{"compound": "MnFe4Co3", "space_group": "R-3m", "system": "Cr substituting for Mn, 1 in 4", "method": "DFT (r2SCAN)", "a-axis length [Å]": 8.036, "unit-cell parameter c [Å]": 4.928, "average nearest-neighbor distance at the 8-coordinate dopant site [Å]": 2.430, "change in cell volume per atom [%]": -0.434}
{"compound": "Ir2RhGa4", "space_group": "I4/mmm", "system": "Co-for-Rh substitution, 1 in every 4 substituted", "method": "DFT (r2SCAN)", "a-axis length [Å]": 6.003, "unit-cell parameter c [Å]": 5.834, "average nearest-neighbor distance at the 8-coordinate dopant site [Å]": 2.480, "change in cell volume per atom [%]": -1.061}
{"compound": "Ti3WRu2", "system": "thin film exposing the (110) face, thickness ≈ 9 Å", "method": "DFT-PBEsol", "a-axis length [Å]": 4.332, "b-axis length [Å]": 9.333, "avg. NN distance rNN [Å]": 2.585, "vertical distance between the top and bottom atoms [Å]": 6.460}
{"compound": "MgCu2SiSe4", "space_group": "Pmn21", "system": "Re-for-Si substitution, 1 in every 4 substituted", "method": "DFT (r2SCAN)", "a-axis length [Å]": 7.981, "b-axis length [Å]": 6.794, "unit-cell parameter c [Å]": 6.532, "average nearest-neighbor distance at the 4-coordinate dopant site [Å]": 2.387, "change in cell volume per atom [%]": 0.779}
{"compound": "Al2SiS", "space_group": "I-42d", "system": "Se-for-S substitution, 25% Se substitution", "method": "hybrid DFT (HSE06)", "a-axis length [Å]": 5.585, "unit-cell parameter c [Å]": 11.32, "average nearest-neighbor distance at the 4-coordinate dopant site [Å]": 2.516, "change in cell volume per atom [%]": 2.053}
{"compound": "silicon(IV) oxide", "space_group": "C2/m", "method": "hybrid DFT (HSE06)", "a-axis length [Å]": 10.41, "b-axis length [Å]": 15.13, "unit-cell parameter c [Å]": 8.955, "conventional-cell β [°]": 105.4}
{"compound": "Ga4Al3As6Sb", "space_group": "R3m", "method": "DFT (r2SCAN)", "a-axis length [Å]": 4.059, "unit-cell parameter c [Å]": 69.65}
{"compound": "Sr2Pt3Ga4Sn", "space_group": "P-4m2", "method": "DFT (r2SCAN)", "a-axis length [Å]": 4.361, "unit-cell parameter c [Å]": 10.88}
{"compound": "HfNi7As2", "space_group": "I4/mmm", "method": "DFT (r2SCAN)", "a-axis length [Å]": 3.698, "unit-cell parameter c [Å]": 19.03}
{"compound": "In2Al4As3Sb3", "space_group": "P3m1", "method": "DFT (r2SCAN)", "a-axis length [Å]": 4.284, "unit-cell parameter c [Å]": 21.07}
{"compound": "La2Pt8P", "space_group": "Cm", "method": "DFT (r2SCAN)", "a-axis length [Å]": 5.441, "b-axis length [Å]": 17.59, "unit-cell parameter c [Å]": 4.280}
{"compound": "marcasite-type nickel diselenide", "system": "Pt-for-Ni substitution, 1 in every 8 substituted", "method": "DFT (r2SCAN)", "a-axis length [Å]": 4.928, "b-axis length [Å]": 6.027, "unit-cell parameter c [Å]": 3.680, "average nearest-neighbor distance at the 6-coordinate dopant site [Å]": 2.545, "change in cell volume per atom [%]": 1.949}